Simulation summary

Formula & Symmetry & Theory & Remark & Hole effective mass m_h* harmonically averaged over directions [mₑ] \\
\hline
tetragonal BaAu₂F₁₂ & P4̄m2 & SG4 & doubtful & 4.032 \\
Mg2ScBiO6 & R3 & mBJ & doubtful & 3.131 \\